Calculated properties

NdNbO4 (space group I41/a) (temperature: 300, grain: 20, mass of: Nd, mass: 244.0) was studied in Boltzmann equation in PET-OMat, on a structure that the potential relaxed and DFT didn't, with Nd's mass set to 244, where its wave-like tunneling fraction of κL at 300 K from the Boltzmann transport equation with a machine learning potential and one element's atomic mass altered equals 9.86 %, its MLP-BTE ratio of four-phonon to total scattering for heat-conducting modes at T = 300 K, with the mass of one atomic species altered equals 3.9 %, its Λ50 at 300 K (phonon BTE, MLIP, mass of one element changed) equals 13.1 nm, its a-axis lattice thermal conductivity at 300 K (BTE, machine-learned potential, atomic mass of one element modified) equals 3.95 W m⁻¹ K⁻¹, its κL along b at 300 K (BTE, MLIP, one element's mass modified) equals 3.95 W m⁻¹ K⁻¹ and its lattice thermal conductivity along the c axis at 300 K (BTE, machine-learning potential) with the atomic mass of one element changed equals 2.91 W m⁻¹ K⁻¹.
Mg3P2O8 (space group P21/c) (temperature: 300, mass of: Mg, mass: 55.9) was studied in Boltzmann equation in PET-MAD, on a structure that the potential relaxed and DFT didn't, with Mg's mass set to 55.9, where its wave-like tunneling fraction of κL at 300 K from the Boltzmann transport equation with a machine learning potential and one element's atomic mass altered equals 5.41 %, its MLP-BTE ratio of four-phonon to total scattering for heat-conducting modes at T = 300 K, with the mass of one atomic species altered equals 3.6 %, its Λ50 at 300 K (phonon BTE, MLIP, mass of one element changed) equals 34.0 nm, its a-axis lattice thermal conductivity at 300 K (BTE, machine-learned potential, atomic mass of one element modified) equals 5.27 W m⁻¹ K⁻¹, its κL along b at 300 K (BTE, MLIP, one element's mass modified) equals 7.14 W m⁻¹ K⁻¹ and its lattice thermal conductivity along the c axis at 300 K (BTE, machine-learning potential) with the atomic mass of one element changed equals 5.65 W m⁻¹ K⁻¹.
BaErCuSe3 (space group Cmcm) (temperature: 300, mass of: Ba, mass: 85.5) was studied in Boltzmann equation in PET-OMat, on a structure that the potential relaxed and DFT didn't, with Ba's mass set to 85.5, where its wave-like tunneling fraction of κL at 300 K from the Boltzmann transport equation with a machine learning potential and one element's atomic mass altered equals 7.13 %, its MLP-BTE ratio of four-phonon to total scattering for heat-conducting modes at T = 300 K, with the mass of one atomic species altered equals 11.0 %, its Λ50 at 300 K (phonon BTE, MLIP, mass of one element changed) equals 18.0 nm, its a-axis lattice thermal conductivity at 300 K (BTE, machine-learned potential, atomic mass of one element modified) equals 2.74 W m⁻¹ K⁻¹, its κL along b at 300 K (BTE, MLIP, one element's mass modified) equals 1.03 W m⁻¹ K⁻¹ and its lattice thermal conductivity along the c axis at 300 K (BTE, machine-learning potential) with the atomic mass of one element changed equals 1.46 W m⁻¹ K⁻¹.
Within Boltzmann equation in PET-MAD, on a structure that the potential relaxed and DFT didn't, with Y's mass set to 175, YTaO4 (space group P2/c) (temperature: 300, mass of: Y, mass: 175.0) is found to have a wave-like tunneling fraction of κL at 300 K from the Boltzmann transport equation with a machine learning potential and one element's atomic mass altered of 4.71 %, a MLP-BTE ratio of four-phonon to total scattering for heat-conducting modes at T = 300 K, with the mass of one atomic species altered of 2.9 %, a Λ50 at 300 K (phonon BTE, MLIP, mass of one element changed) of 23.8 nm, an a-axis lattice thermal conductivity at 300 K (BTE, machine-learned potential, atomic mass of one element modified) of 7.64 W m⁻¹ K⁻¹, a κL along b at 300 K (BTE, MLIP, one element's mass modified) of 4.64 W m⁻¹ K⁻¹ and a lattice thermal conductivity along the c axis at 300 K (BTE, machine-learning potential) with the atomic mass of one element changed of 7.73 W m⁻¹ K⁻¹.
strontium gallium germanate (space group C2) (temperature: 300, mass of: Sr, mass: 40.1) was studied in Boltzmann equation in PET-MAD, on a structure that the potential relaxed and DFT didn't, with Sr's mass set to 40.1, where its wave-like tunneling fraction of κL at 300 K from the Boltzmann transport equation with a machine learning potential and one element's atomic mass altered equals 28.36 %, its MLP-BTE ratio of four-phonon to total scattering for heat-conducting modes at T = 300 K, with the mass of one atomic species altered equals 9.8 %, its Λ50 at 300 K (phonon BTE, MLIP, mass of one element changed) equals 7.0 nm, its a-axis lattice thermal conductivity at 300 K (BTE, machine-learned potential, atomic mass of one element modified) equals 2.21 W m⁻¹ K⁻¹, its κL along b at 300 K (BTE, MLIP, one element's mass modified) equals 1.40 W m⁻¹ K⁻¹ and its lattice thermal conductivity along the c axis at 300 K (BTE, machine-learning potential) with the atomic mass of one element changed equals 2.53 W m⁻¹ K⁻¹.
Within Boltzmann equation in PET-MAD, on a structure that the potential relaxed and DFT didn't, with Sn's mass set to 91.2, calcium orthostannate (space group Pbam) (temperature: 300, mass of: Sn, mass: 91.2) is found to have a wave-like tunneling fraction of κL at 300 K from the Boltzmann transport equation with a machine learning potential and one element's atomic mass altered of 3.57 %, a MLP-BTE ratio of four-phonon to total scattering for heat-conducting modes at T = 300 K, with the mass of one atomic species altered of 4.9 %, a Λ50 at 300 K (phonon BTE, MLIP, mass of one element changed) of 27.2 nm, an a-axis lattice thermal conductivity at 300 K (BTE, machine-learned potential, atomic mass of one element modified) of 8.52 W m⁻¹ K⁻¹, a κL along b at 300 K (BTE, MLIP, one element's mass modified) of 8.24 W m⁻¹ K⁻¹ and a lattice thermal conductivity along the c axis at 300 K (BTE, machine-learning potential) with the atomic mass of one element changed of 16.78 W m⁻¹ K⁻¹.
Within Boltzmann equation in PET-MAD, on a structure that the potential relaxed and DFT didn't, with Ga's mass set to 26.2, MgGa2SiN4 (space group Pmn21) (temperature: 300, mass of: Ga, mass: 26.2) is found to have a wave-like tunneling fraction of κL at 300 K from the Boltzmann transport equation with a machine learning potential and one element's atomic mass altered of 0.27 %, a MLP-BTE ratio of four-phonon to total scattering for heat-conducting modes at T = 300 K, with the mass of one atomic species altered of 1.9 %, a Λ50 at 300 K (phonon BTE, MLIP, mass of one element changed) of 260.0 nm, an a-axis lattice thermal conductivity at 300 K (BTE, machine-learned potential, atomic mass of one element modified) of 97.25 W m⁻¹ K⁻¹, a κL along b at 300 K (BTE, MLIP, one element's mass modified) of 96.66 W m⁻¹ K⁻¹ and a lattice thermal conductivity along the c axis at 300 K (BTE, machine-learning potential) with the atomic mass of one element changed of 96.53 W m⁻¹ K⁻¹.
Within Boltzmann equation in PET-MAD, on a structure that the potential relaxed and DFT didn't, with Sc's mass set to 102.9, LaScSe3 (space group Pnma) (temperature: 300, grain: 10, mass of: Sc, mass: 102.9) is found to have a wave-like tunneling fraction of κL at 300 K from the Boltzmann transport equation with a machine learning potential and one element's atomic mass altered of 15.31 %, a MLP-BTE ratio of four-phonon to total scattering for heat-conducting modes at T = 300 K, with the mass of one atomic species altered of 8.6 %, a Λ50 at 300 K (phonon BTE, MLIP, mass of one element changed) of 7.8 nm, an a-axis lattice thermal conductivity at 300 K (BTE, machine-learned potential, atomic mass of one element modified) of 1.05 W m⁻¹ K⁻¹, a κL along b at 300 K (BTE, MLIP, one element's mass modified) of 1.84 W m⁻¹ K⁻¹ and a lattice thermal conductivity along the c axis at 300 K (BTE, machine-learning potential) with the atomic mass of one element changed of 1.12 W m⁻¹ K⁻¹.
Within Boltzmann equation in PET-MAD, on a structure that the potential relaxed and DFT didn't, with P's mass set to 74.9, AcP (space group Fm-3m) (temperature: 300, mass of: P, mass: 74.9) is found to have a wave-like tunneling fraction of κL at 300 K from the Boltzmann transport equation with a machine learning potential and one element's atomic mass altered of 0.00 %, a MLP-BTE ratio of four-phonon to total scattering for heat-conducting modes at T = 300 K, with the mass of one atomic species altered of 14.0 %, a Λ50 at 300 K (phonon BTE, MLIP, mass of one element changed) of 128.7 nm, an a-axis lattice thermal conductivity at 300 K (BTE, machine-learned potential, atomic mass of one element modified) of 27.69 W m⁻¹ K⁻¹, a κL along b at 300 K (BTE, MLIP, one element's mass modified) of 27.69 W m⁻¹ K⁻¹ and a lattice thermal conductivity along the c axis at 300 K (BTE, machine-learning potential) with the atomic mass of one element changed of 27.69 W m⁻¹ K⁻¹.